First-principles data

PET-OMat-S (machine-learned potential) gives MnCoPd2Ni8 in P-1 ((001) in-plane biaxial strain of +1.6%) an elastic strain energy of 5.880 meV atom⁻¹ and an average in-plane stress (tensile positive) of 4.883 GPa.
HLE16 predicts that Ag2SbAlTe4 in C2 (remark: doubtful) has an electron band mass of 3.09 m₀.